First-principles data

| Compound | Space group | Case | Method | Volume [Å³/atom] |
|---|---|---|---|---|
| Ir8 Ni3 | #12 | at 7.5 GPa | r2SCAN | 13.1 |
| Ga2 Se4 Te1 | #87 | +1% uniaxial strain along [001] | HSE06 | 27.2 |
| Eu2MgZnAl6 | C222 | +1.5% biaxial strain in the (100) plane | HISS | 22.4 |
| Ca1 Hf1 N2 | #129 | - | MS2 | 15.7 |
| Ga4 Pd3 Ru1 Sr2 | #115 | - | PET-OMat-S (machine-learned potential) | 20.3 |
| Ag2 Co1 Sc3 | #123 | - | MACE-MPA-0 (machine-learned potential) | 18.5 |
| Au1 Co1 Sn2 | #164 | - | PET-OMat-S (machine-learned potential) | 19.9 |
| Pt2 Se3 Te3 W1 | #8 | at 4 GPa | rVV10 | 23.3 |